First-principles data

* CH<sub>3</sub>CH(CH<sub>3</sub>)CH<sub>2</sub>C(CH<sub>3</sub>)CH<sub>3</sub> on Ru(10-15): rev-vdW-DF2 closest C(ads)–Ru(surf) contact 2.15 Å, closest H(ads)–Ru(surf) contact 1.86 Å, r<sub>max</sub>(C–C), adsorbate-internal bonds 1.54 Å, length of the C–H bond in the adsorbed state 1.20 Å
* C<sub>2</sub>H<sub>4</sub> adsorbed on the clean RuAl(110) surface, associative (non-dissociative) adsorption at 1.00 nm⁻²: vdW-DF2 shortest bond length between an C atom of the adsorbate and an Ru atom of the surface 2.37 Å
* cyclo[CH<sub>2</sub>CH<sub>2</sub>CH<sub>2</sub>CH<sub>2</sub>CHCH] ring on the Ru/Si termination of CsCl-type RuSi(110): rev-vdW-DF2 closest C(ads)–Ru(surf) contact 2.34 Å, r<sub>max</sub>(C–C), adsorbate-internal bonds 1.53 Å